First-principles data

Crystal & Symmetry & Case & Method & Calculated band gap [eV] \\
\hline
SiS$_2$ & P4$_2$/nmc, no. 137 & two-dimensional structure, 3 layers & RPBE+D3 & 1.58 \\
Sn$_2$GeSTe$_2$ & P3m1, no. 156 & (11-20)-oriented surface, 8.4 Å film & HSE & 1.00 \\